Calculated properties

At the r2SCAN+rVV10+SOC level, the (10-11) surface of CaSnO3 in R-3 (18.2 Å film) shows a surface energy of 1.6 J/m².
According to PBEsol, the Cd_Au defect (8-fold site) in Y3MnAu5 in R-3, No. 148 (1 in 20) has a length of lattice vector a of 8.430 angstrom, a unit-cell parameter c of 17.96 angstrom, a mean distance between the dopant and its 2 nearest neighbours of 2.843 angstrom and a per-atom volume change ΔV/V0 of 0.566 %.
According to PET-MAD-S 1.6 (machine-learned potential), InSn (11-20) in P-6m2, No. 187 (4.9 Å film) (remark: doubtful: the cells may differ in a second way, such as a distortion that only some of them made, so their differences needn't come from the stated change) has a surface energy of 0.4 J/m².
According to optPBE-vdW, SrCaCu2P2 in P-3m1 has a mean density of states in a window of roughly ±0.4 eV centred on EF of 0.174 states/eV per atom.
According to M11, Sn3Ge12Si in P3m1 (remark: doubtful) has a theoretical largest energy gap near the Fermi level of 2.644 eV and a theoretical energy separation between the highest filled and lowest empty states of 2.644 eV.
At the r2SCAN level, the W_Ti defect in Zr2TiC3 in I4/mmm, No. 139 (1 in 5) shows a mean density of states in a window of roughly ±0.4 eV centred on EF of 0.190 states/eV per atom.
At the PBEsol level, the (001) surface of Ta2Mn in I4/mmm (4.8 Å film) shows a surface energy of 3.3 J/m².
At the r2SCAN level, W2Pt4Ni3 in C2/m, No. 12 shows a mean atomic volume of 14 Å³ per atom.
According to PET-OMAD-S (machine-learned potential), TaNbGa in Fmm2, No. 42 has a mean atomic volume of 17 Å³ per atom.
At the HSE06 level, Ba3PbCa4Te8 in I4/mmm, No. 139 shows a BaCaTe2–PbCaTe2 mixing energy (P4/mmm endmembers as reference) of 7.000 meV/atom.
According to r2SCAN, a (100)-oriented film of SrMg2PtGa (about 9 Å thick, with In for the outermost Ga) has a mean density of states in a window of roughly ±0.2 eV centred on EF of 0.548 states/eV per atom.
At the r2SCAN+D3(BJ) level, AuCu2Sn4 (10-11) in R-3m, No. 166 (11.2 Å film) (remark: doubtful: it includes the strain energy of another functional's geometry) shows a surface energy of 0.8 J/m².
According to r2SCAN, La3In2Ge in P-3m1, No. 164 has a theoretical band gap of 0.0 eV.
At the r2SCAN level, the v_Nb^{0} defect (site 3 of 5) in TaNb5As2P4 in Cm, No. 8 (36-atom cell) shows a mean density of states in a window of roughly ±0.4 eV centred on EF of 0.394 states/eV per atom.
According to r2SCAN+D4, FrAuSe (1 0 0) in Cmcm, No. 63 (10.9 Å film) has a surface energy of 0.2 J/m².
According to HSE06+D3(BJ), WMo3S3Se5 in Pm has a theoretical largest energy gap near the Fermi level of 1.267 eV and a theoretical energy separation between the highest filled and lowest empty states of 1.267 eV.
At the r2SCAN level, a (100)-oriented film of YAu (about 11 Å thick, with Ag for the outermost Au) shows a mean density of states in a window of roughly ±0.2 eV centred on EF of 0.664 states/eV per atom.
According to r2SCAN, Cd3AlGa2Bi3Te3 in Cm, No. 8 has a Debye temperature from elastic constants of 181.4 K.
At the PBEsol level, the I_Se defect (site 5 of 5) in Mg2Cd4Se5Te in P1, No. 1 (1 in 20) shows a ΔE_sub of 0.8 eV.
According to PBEsol, BaNi3 (11-20) in R-3m, No. 166 (8.1 Å film) has a theoretical band gap of 0.0 eV.
According to r2SCAN, Ta2NbMo8 (0 0 1) in C2/m, No. 12 (20.5 Å film) has a vacuum work function of 3.7 eV.
According to r2SCAN, PdTl2 in I4/mcm, No. 140 has a mean density of states in a window of roughly ±0.4 eV centred on EF of 0.404 states/eV per atom.
At the LDA level, a neutral Si vacancy (next to 1 Si and 3 Sn) in Sn7Ge5Si4 in P1 (32-atom cell, from the pure elements) (remark: doubtful: it includes the strain energy of another functional's geometry) shows a formation enthalpy of 1.1 eV.
According to PBEsol, RhPtNiGa (1 1 0) in F-43m, No. 216 (8.4 Å film) has a theoretical band gap of 0.0 eV.
At the HSE06 level, Ba2LaAu (1 1 0) in P4mm, No. 99 (13.8 Å film) shows a theoretical band gap of 0.0 eV.
According to PBEsol, Mo4GaGeC2 in P-6m2 (remark: without LO-TO splitting) has a highest phonon wavenumber at q = 0 (without LO–TO splitting) of 616 cm⁻¹.
According to r2SCAN+SOC, Ir8Cu (1 0 0) in I4/mmm, No. 139 (4.0 Å film) has a vacuum work function of 4.9 eV.
According to N12, the Cu_Si^{0} defect (3-fold site) in CaLa2Cu4Si4 in Immm, No. 71 (33-atom cell) has a mean density of states in a window of roughly ±0.4 eV centred on EF of 0.482 states/eV per atom.
At the HSE06 level, InAlAsSb (11-20) in R3m, No. 160 (10.8 Å film) shows a theoretical min. direct gap of 1.463 eV.
According to LDA, the v_Sb^{0} defect in CuSnSb2 in I-42d, No. 122 (32-atom cell, from the pure elements) (remark: doubtful: it includes the strain energy of another functional's geometry) has a formation enthalpy of 2.5 eV.
At the r2SCAN+D3(BJ)-ATM level, Zr3In (0001) in P63/mmc, No. 194 (10.3 Å film) shows a surface energy of 1.8 J/m².
At the GAM level, Ti2TaW2Mo4 (1 0 0) in C2/m, No. 12 (12.7 Å film) (remark: doubtful: it includes the strain energy of another functional's geometry) shows a surface energy of 3.7 J/m².